Simulation summary

ScCa2Si2 (space group P4/mbm), element: Sc | DFT (r2SCAN) | principal EFG component V_zz at Sc: 5.91 10²¹ V/m² | Sc quadrupolar asymmetry parameter η_Q: 0.00 | C_Q(⁴⁵Sc): 31.43 MHz | max ν_NQR(⁴⁵Sc): 6.73 MHz